Calculated properties

1. AgAlSe2 (space group Pna21): r2SCAN+rVV10 rigidity modulus 17 GPa, E-modulus 47 GPa
2. LuCuZnAs2 (space group P3m1, No. 156): r2SCAN meta-GGA rigidity modulus 41 GPa, E-modulus 107 GPa
3. Ti2N2ICl (space group Pmma, No. 51): r2SCAN+rVV10 rigidity modulus 18 GPa, E-modulus 45 GPa
4. RbCo5S8 (space group C2/m, No. 12): r2SCAN meta-GGA rigidity modulus 47 GPa, E-modulus 118 GPa
5. Mg2CdO3 (space group P-3m1, No. 164): r2SCAN meta-GGA rigidity modulus 90 GPa, E-modulus 227 GPa
6. BAsO3 (space group P2_12_12_1, No. 19): r2SCAN meta-GGA rigidity modulus 15 GPa, E-modulus 34 GPa
7. BaPbMg3F10 (space group C2/m, No. 12): r2SCAN meta-GGA rigidity modulus 36 GPa, E-modulus 93 GPa
8. Ca3AgSn3 (space group C2/m, No. 12): r2SCAN meta-GGA rigidity modulus 30 GPa, E-modulus 73 GPa
9. AgAlTeSe (space group I2_12_12_1, No. 24): r2SCAN+rVV10 rigidity modulus 16 GPa, E-modulus 44 GPa
10. NaLiB2C2 (space group P-6m2, No. 187): r2SCAN meta-GGA rigidity modulus 127 GPa, E-modulus 298 GPa
11. ordered Ta0.5Nb0.5N (space group P-6m2, No. 187): r2SCAN meta-GGA rigidity modulus 236 GPa, E-modulus 576 GPa
12. RaUO4 (space group Pbcm, No. 57): r2SCAN+U rigidity modulus 43 GPa, E-modulus 112 GPa
13. ZnBe3Se4 (space group P6_3mc, No. 186): r2SCAN meta-GGA rigidity modulus 47 GPa, E-modulus 116 GPa
14. TiRu7O16 (space group Immm, No. 71): r2SCAN meta-GGA rigidity modulus 106 GPa, E-modulus 279 GPa
15. ordered Cs0.5K0.5I (space group P4/mmm, No. 123): r2SCAN+rVV10 rigidity modulus 5 GPa, E-modulus 14 GPa
16. Mn2CoB2 (space group Cmmm, No. 65): r2SCAN meta-GGA rigidity modulus 162 GPa, E-modulus 391 GPa